Calculated properties

L1₂-ordered Pd<sub>3</sub>Ag (-0.75% (001) biaxial strain) was studied in DFT (PBEsol), where its D(E) averaged from about 0.2 eV below to about 0.2 eV above E<sub>F</sub> equals 1.025 states/eV per atom, its strain-induced change in total energy equals 0.890 meV atom⁻¹ and its mean in-plane stress σ<sub>∥</sub> (positive = tensile) equals -1.284 GPa.

Within PET-MAD-S 1.6 (machine-learned potential), Zr<sub>2</sub>AgAuZn<sub>2</sub> (P-6m2, #187) (P = 2.5 GPa) is found to have a volume of 17.5 Å³ per atom.

Within rev-vdW-DF2, Ca<sub>2</sub>RhPt<sub>3</sub> (R-3m, #166) is found to have a volume of 18.4 Å³ per atom.

Within DFT (PBEsol), Hf<sub>3</sub>MoSi<sub>2</sub> (Cmmm, #65) is found to have a Debye temperature Θ<sub>D</sub> from the average sound velocity of 315.1 K.

FeRh<sub>3</sub>Al<sub>2</sub> (P4/mmm, #123) (+3% [100] uniaxial strain) was studied in DFT-LDA, where its magnetization M equals 0.67 μB per atom.

Within rVV10, antimony(III) fluoride (Cmcm, #63) (remark: doubtful: it relaxed to a cell whose proportions differ from the given one's by over 8%) is found to have a lowest optical-branch frequency at the BZ center (negative for an imaginary mode) of -129.5 cm⁻¹.

Within r2SCAN meta-GGA, ordered Cd<sub>0.25</sub>Hg<sub>0.25</sub>Zn<sub>0.5</sub>Te (Cm, #8) (+2% [100] uniaxial strain) is found to have a volume of 32.1 Å³ per atom.

scheelite-type yttrium vanadate (+2% axial strain along [001] at fixed cross-section) was studied in r2SCAN meta-GGA, where its lowest optical-branch frequency at the BZ center (negative for an imaginary mode) equals 145.9 cm⁻¹, its ⟨ε<sub>∞</sub>⟩ equals 4.545, its zero-frequency electronic refractive index (directional average) equals 2.132 and its optical birefringence (extraordinary minus ordinary) equals -0.096. As measured, unstrained YVO4 (I41/amd) has a size of the birefringence of 0.2268 (single crystal, at 589 nm, positive uniaxial). As measured, unstrained YVO4 (tetragonal, I41/amd) has a refractive index of 2.1 (single crystal, average index).

AgBiO2 (C2/m) was studied in r2SCAN+rVV10, where its volume equals 18.0 Å³ per atom.

Within DFT (PBEsol), Mg<sub>2</sub>Y<sub>3</sub>In (P-3m1, #164) is found to have an elastic stiffness c33 of 120.0 GPa, an elastic stiffness c44 of 25.71 GPa, a direction-averaged ω<sub>p</sub> of 2.589 eV, a Drude plasma frequency for light polarized in the basal plane of 2.625 eV, a free-carrier plasma energy in the c direction of 2.515 eV and an orientationally averaged ρλ figure of merit of 21.32 10⁻¹⁶ Ω m².

Within r2SCAN meta-GGA, Hf2PdAu3 (P4mm) is found to have a ρ(300 K) of 20.1 micro-ohm cm.

SrYAgSeTe<sub>2</sub> (Cmcm, #63) was studied in DFT (PBEsol), where its isotropic aggregate V<sub>S</sub> equals 2.062 km/s and its Debye temperature Θ<sub>D</sub> from the average sound velocity equals 225.9 K.

Within MS2, chalcopyrite In<sub>0.5</sub>Ga<sub>0.5</sub>P (remark: doubtful: it includes the strain energy of another functional's geometry) is found to have an enthalpy of formation of -0.32 eV per atom.

Within DFT (PBEsol), Au<sub>3</sub>NbSe<sub>2</sub>Te<sub>2</sub> (Cmm2, #35) (remark: doubtful) is found to have a ⟨ε<sub>∞</sub>⟩ of 10.15 and a zero-frequency electronic refractive index (directional average) of 3.186.

Within vdW-DF-cx, Au2Al2STeSe2 (C2) (remark: doubtful: it includes the strain energy of another functional's geometry) is found to have an enthalpy of formation of -0.43 eV per atom.

rock-salt gallium(III) nitride (-1% [001] uniaxial strain) was studied in DFT (PBEsol), where its strain-induced change in total energy equals 0.771 meV atom⁻¹ and its uniaxial normal stress (compression negative) equals -2.530 GPa.

PbCdBr<sub>2</sub>I<sub>2</sub> (C2/m, #12) was studied in DFT-LDA, where its volume equals 33.3 Å³ per atom.

Within PET-OMat-S (machine-learned potential), Sc<sub>3</sub>ZnGa<sub>2</sub> (P4/mmm, #123) (remark: without LO-TO splitting) is found to have an ω<sub>max</sub>(Γ) of 216 cm⁻¹.

HfSi<sub>2</sub>GeO<sub>8</sub> (Cmm2, #35) (P = 4.5 GPa) was studied in r2SCAN meta-GGA, where its lattice parameter a equals 6.074 Å, its lattice parameter b equals 6.283 Å, its cell parameter along the c axis equals 5.764 Å, its density ρ equals 6.572 g cm⁻³, its mean nearest-neighbour distance equals 1.809 Å and its shortest bond length from Si to its first coordination sphere equals 1.754 Å.

Mg<sub>4</sub>Sc<sub>4</sub>ZnAg (Cmmm, #65) was studied in BEEF-vdW, where its volume equals 22.0 Å³ per atom.

Within HSE06 hybrid DFT, ZrCu<sub>2</sub>Ga (Fm-3m, #225) (-2.25% [111] uniaxial strain) is found to have a lowest optical-branch frequency at the BZ center (negative for an imaginary mode) of 141.5 cm⁻¹.

Within DFT (PBEsol), ordered CsAuZnTe<sub>0.5</sub>Se<sub>1.5</sub> (Cm, #8) is found to have a ⟨ε<sub>∞</sub>⟩ of 6.451 and a zero-frequency electronic refractive index (directional average) of 2.540.

Within HSE06 hybrid DFT, Mg4RhPd (P4/mmm) is found to have a computed energy band gap of 0.00 eV.

cadmium(II) sulfide (P6<sub>3</sub>mc, #186) was studied in PBE0, where its computed smallest direct gap equals 2.835 eV. In experiments on CdS (zincblende, F-43m), the band gap is 2.4 eV (300 K, direct).